Computed values

At the MS2 level, CdHg3Te3Se (space group No. 8) (remark: doubtful: it includes the strain energy of another functional's geometry) shows an E_mix (ref. CdHg3Se4 and CdHg3Te4, both I-42m) of 4.628 meV per atom.
According to rVV10, Cu3Ga3S3Te2Se (space group No. 157) has an E_f of -0.26 eV atom⁻¹.
According to r2SCAN, Nb2Ni (space group No. 140) has a density ρ of 8.689 g/cm3, an avg. NN distance rNN of 2.565 angstrom, an a-axis length of 6.205 angstrom, a unit-cell parameter c of 4.855 angstrom and an average Ni-site bond length (10 nearest neighbors) of 2.592 angstrom.
According to SG4, Mo2C (space group P-3m1) has a bulk resistivity × MFP, basal plane of 8.883 10⁻¹⁶ Ω m² and an out-of-plane (c-axis) ρλ product of 6.158 10⁻¹⁶ Ω m².
According to PET-OMAD-S (machine-learned potential), Ta2Ga (space group No. 139) has an E_f of -0.10 eV atom⁻¹.
According to r2SCAN, carbon dioxide (CO2) (space group No. 33) has a Debye temperature from elastic constants of 1100 K. Experiment gives CO2 (solid, Pa-3) a Debye temperature of 140 K (calorimetric, from low-temperature heat capacity).
According to GW (G0W0@r²SCAN), Pb2Sn2SeSTe2 (space group No. 6) (remark: doubtful: the cells may differ in a second way, such as a distortion that only some of them made, so their differences needn't come from the stated change) has a calculated bandgap of 0.52 eV.
At the r2SCAN level, Sr2Mg2SiGe (space group No. 26) (remark: doubtful: the gap is so narrow that the bands may be inverted) shows an electron effective mass m* of 0.32 m₀.
According to r²SCAN+D3(BJ), F (space group I4/m) (at 1 GPa) (remark: doubtful) has a calculated smallest direct gap of 4.059 eV.
According to PBEsol, ZrPtNiGa (space group No. 187) has a lowest Γ-point phonon frequency excluding acoustic modes (imaginary reported as negative) of 77.56 cm⁻¹, a phonon resistivity ρph perpendicular to c at room temperature of 22.31 micro-ohm cm, a phonon-induced electrical resistivity in the c direction at room temperature of 40.47 micro-ohm cm, an electron-phonon interaction constant lambda of 0.411 and an electron mean free path at room temperature of 5.176 nm.
According to r²SCAN+rVV10, Ni4LiCu (space group No. 10) has a magnetic moment of 0.40 μ_B/atom.
At the r2SCAN level, Pd3InC (space group No. 221) shows a lowest Γ-point phonon frequency excluding acoustic modes (imaginary reported as negative) of 59.48 cm⁻¹.
According to r2SCAN, Z phase (TaCrN) (+0.75% equibiaxial strain in (001)) has a volume per atom of 11.1 Å³ per atom.
According to PET-OMat-S (machine-learned potential), TiRh2Ge2 (space group No. 139) (+1% equibiaxial strain in (001)) has a strain energy of 1.945 meV per atom and an average of the two in-plane principal stresses (tension taken as positive) of 1.867 GPa.
At the r²SCAN+D3(BJ) level, C6N6O3 (space group No. 176) shows a calculated bandgap of 2.62 eV.
According to PBE0-1/3+SOC, Li3Lu2ScPt3Sn3 (space group No. 44) has a calculated bandgap of 1.93 eV.